Simulation summary

## diamond cubic Si, (100) surface plane
r2SCAN results
E_vac − E_VBM: 5.11 eV
experiment: ionisation energy = 5.3 eV (diamond, single crystal, (100) face, clean 2x1 reconstructed surface)

## In1 Lu3 Te5 (P21/m), (001) surface plane
r²SCAN+rVV10 results
E_vac − E_VBM: 4.32 eV

## ordered WSe0.5S1.5 (P-3m1), (0001) surface plane
r²SCAN+rVV10 results
E_vac − E_VBM: 4.59 eV

## NaGaI2 (Cmcm), (010) surface
r²SCAN+rVV10 results
E_vac − E_VBM: 4.90 eV

## I4 Mg1 Sn1 (P-3m1), (0001) surface plane
r²SCAN+rVV10 results
E_vac − E_VBM: 5.54 eV

## F1 N1 Ti1 (R-3m), (0001) surface plane
r²SCAN+D4 results
E_vac − E_VBM: 7.50 eV

## Ce2N2Te (C2/m), (001) surface
r²SCAN+rVV10 results
E_vac − E_VBM: 4.68 eV

## wurtzite CuH, (11-20) surface plane
r²SCAN+rVV10 results
E_vac − E_VBM: 4.55 eV

## K2 O9 Si4 (C2), (001) surface plane
r²SCAN+rVV10 results
E_vac − E_VBM: 5.22 eV

## As1 Ba1 K1 (F-43m), (110) surface plane
r²SCAN+rVV10 results
E_vac − E_VBM: 2.88 eV

## SnCl4 (P21/c), (100) surface
r²SCAN+rVV10 results
E_vac − E_VBM: 8.05 eV

## Ba1 H1 N1 (Pnma), (110) surface plane
r²SCAN+rVV10 results
E_vac − E_VBM: 2.61 eV